Simulation summary

Calculations on Ta (#191) with DFT-r2SCAN yield a ΔE_f of 0.11 eV per atom.
With DFT-r2SCAN, we obtain for SrAl2GeO6 (#148) a ΔE_f of -2.88 eV per atom.
With r2SCAN+rVV10, we obtain for ScTiN2 (#129) a ΔE_f of -2.12 eV per atom.
With DFT-r2SCAN, we obtain for K3Cu2MgF9 (P4/nbm) a ΔE_f of -2.78 eV per atom.